Compound; System; Functional; Remark; Result
amorphous SiO2 with a surface OH density of 4.1 nm⁻²; "etch step (*O)Si(OH)3 + H3PO4(g) → *OH + Si(OH)3(OPO(OH)2)(g) (H3PO4 breaking the last Si-O back bond; once the site has reacted with 2 H2O), Si site, reactant r(Si-O) = 1.61, 1.61, 1.63, 1.65 Å, rupture of the 1.63 Å bond, A_cell = 1.45 nm²"; RPBE//r2SCAN+rVV10; "r2SCAN+rVV10 missed its lab check on barriers; a higher saddle may lie on the way; one patch of a glass that a learned potential made; one site of one small amorphous model; the surface is metastable, as it has a lower form"; "E_a (from the adsorbed state) 2.52 eV; transition-state energy relative to the separated reactants 2.17 eV; reverse barrier height measured from the adsorbed product state 1.88 eV; overall reaction barrier, taken as the greatest climb from any state to a later one on the energy profile including desorption 2.52 eV"
Si(111) with one H on each top Si atom; etch step (*Si)GeHCl2 → *SiCl + GeHCl(g) (GeHCl leaving), lateral cell area of 1.15 nm²; HSE06-D3(BJ)//r2SCAN+rVV10; r2SCAN+rVV10 missed its lab check on barriers; "barrier height 1.40 eV; backward barrier from an intermediate 0.59 eV; effective barrier including desorption, defined as the largest rise from any state to a later state 1.58 eV"
bare (110) face of tungsten; "reaction nPrCOOH → C4H7O2* + H* (by C-H scission; nPrCOOH = butanoic acid), lateral cell area: 1.13 nm²"; r2SCAN+rVV10; "this method missed its lab check on barriers; the adsorbed molecule has a nearly broken bond"; activation barrier relative to the adsorbed state 0.59 eV
NH2/NH-terminated amorphous Si3N4 (4.3 NH2/nm², 4.3 NH/nm²); reaction MoO2Br2 → MoO2Br2* (in which the surface's Si-N bond parts), lateral cell area: 1.16 nm²; rev-vdW-DF2//r2SCAN+rVV10; "r2SCAN+rVV10 missed its lab check on barriers; its edge-sharing tetrahedra may be unusually reactive; one patch of a glass that a learned potential made; the slab has a lower form"; "activation barrier relative to the adsorbed state 1.19 eV; transition-state energy relative to the separated reactants -0.16 eV"
otherwise hydrogen-terminated Si(111) surface; reaction CH3* + H* → CH4(g) (recombinative desorption) at two neighbouring top atoms (Ge-CH3 and Ge-H), 1.15 nm² slab cell; rev-vdW-DF2//r2SCAN+rVV10; "r2SCAN+rVV10 missed its lab check on barriers; a state with two lone dangling bonds may have a lower, spin-polarized form"; "forward activation energy 2.34 eV; activation energy of the reverse reaction starting from the adsorbed products 1.32 eV"
otherwise hydrogen-covered (000-1) face of 4H-SiC with bilayer steps; reaction Br* + H* → HBr(g) (recombinative desorption) at an atom of a step's edge and the lower terrace's nearest (Si-Br and C-H), 2.62 nm² slab cell; r2SCAN+rVV10; "this method missed its lab check on barriers; a spin crossing wasn't calculated"; forward activation energy 4.13 eV